Simulation summary

Compound  Symmetry  Case  Theory  Result  measured
L10 NiFe  P4/mmm  +3% uniaxial strain along [100], other dimensions held  optPBE-vdW  density of states N(E) averaged over approximately EF ± 0.2 eV 0.688 states/eV per atom; mean Fermi speed 4.259 10⁵ m/s; electron spin polarization in an energy window around EF -52.51 %; maximum site-projected spin moment 2.662 μB; σ (uniaxial, tension positive) 9.360 GPa  unstrained Fe0.5Ni0.5 (alloy, Fm-3m): ordered moment 2.6 μB (for Fe, neutron diffraction and magnetometry)
ScNiCu  Cmcm, No. 63  -  HSE06  density of states N(E) averaged over approximately EF ± 0.2 eV 0.493 states/eV per atom  -
PtAl7  Fmmm, No. 69  -  MS-PBEl  density of states N(E) averaged over approximately EF ± 0.2 eV 0.312 states/eV per atom  -
LaCdSi  I41md, No. 109  -  r²SCAN  density of states N(E) averaged over approximately EF ± 0.2 eV 0.561 states/eV per atom  -